We ran DFT-PBEsol on Ga<sub>2</sub>BC<sub>2</sub> [I4/mmm, tetragonal] and found that its calculated bandgap is 0.00 eV. When Mg<sub>2</sub>SSe [R-3m, rhombohedral] is calculated with DFT-PBEsol (remark: without LO-TO splitting), the maximum zone-center phonon frequency (no LO-TO splitting) is 344 cm-1.